Computed values

We ran PBEsol+DMFT on TiNbMoSi5 (space group P4/mmm) and found that its maximum dynamically screened moment of a d shell in the paramagnetic state is 0.186 Bohr magnetons, its max. d-shell μ_inst is 1.753 Bohr magnetons and its effective mass enhancement is 1.114.
When Ti2Ta2GeSi (space group P4mm, No. 99) is calculated with PBEsol+DMFT, the maximum dynamically screened moment of a d shell in the paramagnetic state is 0.206 Bohr magnetons, the max. d-shell μ_inst is 1.650 Bohr magnetons and the effective mass enhancement is 1.186.
When intermetallic Sr2NiAl2Ga (space group P-6m2, No. 187) is calculated with PBEsol+DMFT, the maximum dynamically screened moment of a d shell in the paramagnetic state is 0.060 Bohr magnetons, the max. d-shell μ_inst is 0.951 Bohr magnetons and the effective mass enhancement is 1.091.
When intermetallic MnCo2In (space group Fm-3m, No. 225) is calculated with PBEsol+DMFT, the maximum dynamically screened moment of a d shell in the paramagnetic state is 3.580 Bohr magnetons and the max. d-shell μ_inst is 3.735 Bohr magnetons.
When the calcium iridium nickel phosphide CaIrNiP2 (space group I-4m2, No. 119) is calculated with PBEsol+DMFT, the maximum dynamically screened moment of a d shell in the paramagnetic state is 0.117 Bohr magnetons, the max. d-shell μ_inst is 0.972 Bohr magnetons and the effective mass enhancement is 1.154.
When GaIn2Ni3Fe3Nb3 (space group Imm2, No. 44) is calculated with PBEsol+DMFT, the maximum dynamically screened moment of a d shell in the paramagnetic state is 1.282 Bohr magnetons, the max. d-shell μ_inst is 2.027 Bohr magnetons and the effective mass enhancement is 2.745.
We ran PBEsol+DMFT on intermetallic VCr2Rh9 (space group P-3m1, No. 164) and found that its maximum dynamically screened moment of a d shell in the paramagnetic state is 1.947 Bohr magnetons, its max. d-shell μ_inst is 2.809 Bohr magnetons and its effective mass enhancement is 2.497.
When Rh2BaGeP (space group I4mm, No. 107) is calculated with PBEsol+DMFT, the maximum dynamically screened moment of a d shell in the paramagnetic state is 0.000 Bohr magnetons, the max. d-shell μ_inst is 1.186 Bohr magnetons and the effective mass enhancement is 1.043.
We ran PBEsol+DMFT on intermetallic Co2NiAl (space group P4/mmm, No. 123) (-1% [110] uniaxial strain) and found that its maximum dynamically screened moment of a d shell in the paramagnetic state is 0.824 Bohr magnetons, its max. d-shell μ_inst is 1.577 Bohr magnetons and its effective mass enhancement is 2.256.
We ran PBEsol+DMFT on intermetallic Sc2NbZn (space group P4/mmm, No. 123) and found that its maximum dynamically screened moment of a d shell in the paramagnetic state is 0.112 Bohr magnetons, its max. d-shell μ_inst is 1.802 Bohr magnetons and its effective mass enhancement is 1.051.
We ran PBEsol+DMFT on intermetallic Nb5Re (space group P4/mmm, No. 123) and found that its maximum dynamically screened moment of a d shell in the paramagnetic state is 0.111 Bohr magnetons, its max. d-shell μ_inst is 1.740 Bohr magnetons and its effective mass enhancement is 1.095.
When intermetallic TaRh (space group P4/nmm, No. 129) is calculated with PBEsol+DMFT, the maximum dynamically screened moment of a d shell in the paramagnetic state is 0.069 Bohr magnetons, the max. d-shell μ_inst is 1.244 Bohr magnetons and the effective mass enhancement is 1.070.
When the tantalum palladium antimonide Ta2PdSb3 (space group P-4m2, No. 115) is calculated with PBEsol+DMFT, the maximum dynamically screened moment of a d shell in the paramagnetic state is 0.018 Bohr magnetons, the max. d-shell μ_inst is 0.767 Bohr magnetons and the effective mass enhancement is 1.006.
We ran PBEsol+DMFT on the copper zinc tin oxide CuZnSn2O6 (space group R3, No. 146) and found that its maximum dynamically screened moment of a d shell in the paramagnetic state is 0.930 Bohr magnetons and its max. d-shell μ_inst is 0.969 Bohr magnetons.
When the calcium iron carbide CaFeC (space group P4/nmm, No. 129) is calculated with PBEsol+DMFT, the maximum dynamically screened moment of a d shell in the paramagnetic state is 0.140 Bohr magnetons, the max. d-shell μ_inst is 1.682 Bohr magnetons and the effective mass enhancement is 1.181.
When MnSi2 (manganese disilicide) (space group P4/mmm, No. 123) is calculated with PBEsol+DMFT, the maximum dynamically screened moment of a d shell in the paramagnetic state is 0.463 Bohr magnetons, the max. d-shell μ_inst is 1.818 Bohr magnetons and the effective mass enhancement is 1.509.
When V2Nb2MoWP6 (space group R3) is calculated with PBEsol+DMFT, the maximum dynamically screened moment of a d shell in the paramagnetic state is 0.216 Bohr magnetons, the max. d-shell μ_inst is 1.854 Bohr magnetons and the effective mass enhancement is 1.163.
We ran PBEsol+DMFT on MoCo4 (space group I4/m) and found that its maximum dynamically screened moment of a d shell in the paramagnetic state is 0.487 Bohr magnetons, its max. d-shell μ_inst is 1.777 Bohr magnetons and its effective mass enhancement is 1.775.
When intermetallic NiCu3 (space group C2/m, No. 12) is calculated with PBEsol+DMFT, the maximum dynamically screened moment of a d shell in the paramagnetic state is 0.178 Bohr magnetons, the max. d-shell μ_inst is 0.993 Bohr magnetons and the effective mass enhancement is 1.601.
When hexagonal molybdenum disilicide (biaxially strained by -2.4% in the (10-10) plane) is calculated with PBEsol+DMFT, the maximum dynamically screened moment of a d shell in the paramagnetic state is 0.068 Bohr magnetons and the max. d-shell μ_inst is 1.666 Bohr magnetons.
When B2 FeCo (space group Pm-3m, No. 221) ((110) in-plane biaxial strain of +2.4%, no out-of-plane cell relaxation) is calculated with PBEsol+DMFT, the maximum dynamically screened moment of a d shell in the paramagnetic state is 2.495 Bohr magnetons and the max. d-shell μ_inst is 2.733 Bohr magnetons.
When the potassium strontium rhodium hydride KSrRhH6 (space group F-43m, No. 216) (biaxially strained by +2% in the (110) plane) is calculated with PBEsol+DMFT, the maximum dynamically screened moment of a d shell in the paramagnetic state is 0.000 Bohr magnetons and the max. d-shell μ_inst is 1.054 Bohr magnetons.
We ran PBEsol+DMFT on Sc2Ni2Ge (space group Immm) (+2% biaxial strain in the (010) plane) and found that its maximum dynamically screened moment of a d shell in the paramagnetic state is 0.039 Bohr magnetons, its max. d-shell μ_inst is 0.995 Bohr magnetons and its effective mass enhancement is 1.083.
When Rh5Co (space group P4/mmm) is calculated with PBEsol+DMFT, the maximum dynamically screened moment of a d shell in the paramagnetic state is 0.896 Bohr magnetons, the max. d-shell μ_inst is 1.726 Bohr magnetons and the effective mass enhancement is 1.625.